According to r2SCAN+rVV10, an isolated Pd adatom on TiN(111) with O adsorbed at full coverage on the would-be N sites of the next layer (remark: an idealized termination) has a shortest adatom–O bond length at the saddle point of the hop with the lowest activation energy of 2.21 angstrom, a Δz from the clean surface's topmost atom, at the saddle point of the hop with the lowest activation energy of 1.30 angstrom, a q<sub>Bader</sub>(TS), lowest-barrier hop of 0.34 e and an unsigned Hirshfeld spin moment of the adatom in the transition state for the easiest hop of 0.00 μ_B.
At the r2SCAN+rVV10 level, Pt_1 on bare monoclinic HfO<sub>2</sub>(-111) (remark: the adatom is metastable, as it's lower once it enters or rearranges the surface) shows a nearest-neighbour distance to O at the preferred adsorption site of 2.03 angstrom, an adsorption height at the most stable site, measured from the clean surface's topmost atom of 0.14 angstrom, a q<sub>Bader</sub> at the most stable adsorption site of -0.05 e and an absolute Hirshfeld spin moment of the adatom at its most stable site of 0.00 μ_B.